Computed values

Compound  Symmetry  System  Method  Remark  Result
bare Mo(110)  -  band of the C-H stretch of CH3 bonded to Mo and Si (the 3rd highest in wavenumber of 3 such; one mode per cell) at the reacting site after the step SiHMe3 → SiMe3* + H*, 1.1 nm² cell  r2SCAN+rVV10  such values missed their lab check in r2SCAN+rVV10; the product may have lower forms  harmonic wavenumber 2589 cm-1; anharmonic wavenumber (Morse estimate) 2459 cm-1; harmonic wavenumber with D in place of H 1891 cm-1
silicon  -  (Co_i–Zn_Si) defect complex, net magnetization 1 μB (q = 0), 2 μB (q = -1)  r²SCAN  the spin is unsure; other motions may carry the capture; such barriers missed their lab check, and real ones can be far lower  Marcus capture barrier (hole capture at charge -1) 0.17 eV
near-interfacial V_O defect with one H atom added, a-HfO2 on a-SiO2  -  depth in a-SiO2 = 0.8 Å, relative to interface 1  r²SCAN  one site in one model; this method missed its lab check  Si-H bond length (charge state +1) 1.471 Å; harmonic Si-H stretch wavenumber (charge state +1) 2291 cm-1; anharmonic Si-H stretch wavenumber (charge state +1) 2232 cm-1; harmonic Si-D stretch wavenumber (charge state +1) 1648 cm-1; anharmonic Si-D stretch wavenumber (charge state +1) 1617 cm-1
Ru(tmm)(CO)3 adsorbed on Al-terminated RuAl(100) precovered with 22.3 Ru per nm²  -  1.61 nm² cell, tmm: trimethylenemethane  rev-vdW-DF2  this method missed its lab check on clean surfaces; an adsorbed state may be short-lived; it may split as it lands; the search may have missed a lower arrangement of the layer; it binds differently on the clean surface  change in adsorption energy from the clean surface (positive if weaker) -3.91 eV
reaction AlH(iPr-amd)* → Al(iPr-amd)* + H* on Al-terminated NiAl(100)  -  iPr-amd: N,N'-diisopropylacetamidinate  rev-vdW-DF2  this method missed its lab check  activation barrier from the adsorbed reactant 1.20 eV
glassy MgAl2O4  -  one Ne atom, at one cell's bottleneck, in a ring of 4 Al, 1 Mg and 5 O atoms, centred 1.38 Å from the nearest atom of the undisturbed glass, closest contact Ne to O 2.18 Å  rev-vdW-DF2 on r2SCAN+rVV10 geometries  not checked against measurements; a learned potential made the glass; bonds of the glass change  barrier to permeation (highest point of the easiest path through the glass, relative to the free gas) 2.92 eV; barrier to diffusion (highest point of the easiest path through the glass, relative to the lowest site) 2.26 eV
IrSi  Pnma  I migration by the interstitial mechanism, at rest I takes a site of Si and pushes that atom out, in the fastest direction, along [001], under 1 bar each of HI and H2, as if the solution stayed dilute and no compound formed  r2SCAN + harmonic transition-state theory  not checked against measurements; the lowest interstitial has a host atom off its site, which may take a high barrier to reach; the small cell strains the interstitial, raising its energy; the small cell strains the saddle, raising its energy; one saddle of the network is mostly a move of host atoms, with an assumed prefactor; a lower path may have been missed; reaching this path from the most stable site may cost more  log10 of the permeability in atoms/(m s) (100 °C) -104.7; log10 of the permeability in atoms/(m s) (400 °C) -50.6; log10 of the permeability in atoms/(m s) (800 °C) -25.5
rhodium  Fm-3m, no. 225  substitutional P (Rh site) at the 1/2⟨110⟩ dislocation of edge character, 1/2⟨110⟩(111) slip system, dislocation line along ⟨112⟩, one defect every 9.3 Å along the dislocation  GGA-PBEsol  -  distance from P to its nearest atom (at the core) 2.40 Å; Löwdin charge of P (at the core) -0.05 e; distance of its best site from the core's centre 4.0 Å; excess Voronoi volume of its best site in the clean core -2.3 %
α-cristobalite SiO2(101) with 4.9 single silanols per nm²  -  one impact of a neutral 25 eV Ar atom, incident along the normal, aimed at a point 0.1 Å from the highest Si atom, on a line that passes 0.87 Å from O at the top and 1.68 Å from H 0.1 Å above the top, slab at 0 K  r2SCAN molecular dynamics  one trajectory, not a mean  greatest depth of the Ar (below the host's highest atom, negative above it) 0.14 Å; closest approach of the projectile to any H atom 2.17 Å; closest approach of the projectile to any O atom 1.72 Å; closest approach of the projectile to any Si atom 1.91 Å
Mn at the coincidence interface of Cu(111) with Ta-terminated rock-salt TaN(111)  -  one solute atom per 0.72 nm², matched at 13:9 surface cells, rotated by 13.9°, TaN strained by -2.3% and -2.3%  r²SCAN  not checked against measurements; an idealized interface, with no sites tried inside the TaN; the partner has distorted; the conductor would break within itself first  free-surface segregation energy from a substitutional site in bulk Cu (negative if bound) (solute on the TaN fracture surface) -0.08 eV
amorphous In-Zn oxide (In:Zn = 1:1)  -  Zn atom (neighbours O at 1.88, 1.90 and 1.91 Å; nearest metal Zn at 2.70 Å; 2.88 Å from the defect) at interstitial H (charge +1; as a hydroxyl; nearest metals Zn at 2.5 Å, Zn at 2.5 Å, In at 2.6 Å, Zn at 2.9 Å and Zn at 2.9 Å)  r²SCAN  not checked against measurements; a learned potential made the glass; without the cell's charged background, about 0.2 eV higher per unit of positive charge; with the core hole its sign may differ  initial-state Zn 1s binding-energy shift (relative to its element's mean in the defect-free film) 1.00 eV; initial-state Zn 1s binding-energy shift (relative to the same atom without the defect) 0.41 eV
Hf0.5Zr0.5O2 (polar orthorhombic, No. 29) doped with Ba and Ta on 3.12% and 6.25% of the cation sites respectively  -  zero pressure, one Zr15Hf14Ta2BaO64 SQS  r2SCAN+rVV10  -  mean static permittivity (at fixed strain) 24.5; static permittivity along the long axis a (at fixed strain) 21.5; static permittivity along b (at fixed strain) 27.0; static permittivity along the polar axis c (at fixed strain) 25.0
gallium nitride  -  Pt_i, charge +1, spin 1/2, about C1 symmetry, nucleus: Ga with 4 N at 1.90 to 1.95 Å, 3.6 Å from the atom with the most spin  PBEsol on HSE06 geometries  -  quadrupole coupling eQVzz/h of ⁶⁹Ga -8.38 MHz; net spin on the atom (in its Voronoi cell) 0.005 electrons
hydroxylated monoclinic HfO2(-111), with 2.3 terminal OH, 2.3 bridging OH and 2.3 H2O per nm²  -  surface Hf atom (bonded to 7 O; 2.0 Å below the adsorbate-free surface's top heavy atom) beside reacted HF (split into F (on Hf) and H (on O)), coverage 0.76 per nm²  HSE06 ΔSCF on r2SCAN+rVV10 geometries  its lab check passed, but had no case like this; its calibration, in a metal, may not carry over; other products may be lower; less sure for a transition metal in a compound  core-level Hf 4f7/2 binding energy (from the vacuum level of the adsorbate-free surface, calibrated to one measured line) 21.13 eV
tantalum nitride  P-6m2, no. 187  (10-10) cleavage through a layer of substitutional F on N sites, WC structure type, 2.95 F/nm² = 1 per 4 primitive 2D cells, no net cell charge, interplanar spacing at the cut 1.70 Å, terminations N and Ta on the two faces  r2SCAN+rVV10 on r2SCAN geometries  not checked against measurements; r2SCAN probably overstates the clean faces' magnetism; the clean faces are a reconstruction, which may need heat to form  change in the relaxed work of separation per F atom (its segregation energy from the crystal to the new surface, negative if it embrittles) -4.89 eV; relative change in the relaxed work of separation (from the pure crystal's) -46.9 %; relaxed work of separation (both faces together) 2.62 J/m²
cubic yttrium oxide  Ia-3, no. 206  (V_Y–F_O) defect complex, charge -1, spin 1/2, on the Y site with 6 O at a mean 2.28 Å, about C1 symmetry, nucleus: Y with 6 O at 2.11 to 2.40 Å, 2.4 Å from the atom with the most spin  PBEsol on HSE06 geometries  this charge is never the stable one  net spin on the atom (in its Voronoi cell) -0.006 electrons